Simulation summary

Q: What does r2SCAN+U+rVV10 give for Cs3CuCl5 (I422)?
A: The V_zz(Cu) is -21.0 ×10²¹ V/m², the EFG asymmetry (Cu) is 0.02, the magnitude of e²qQ/h at the Cu site is 111 MHz and the Cu NQR frequency ν_NQR (highest line) is 55.7 MHz.